First-principles data

When tetragonal VCu3O4 (I-42m) is calculated with r2SCAN, the cell volume per atom is 11.5 Å³ per atom.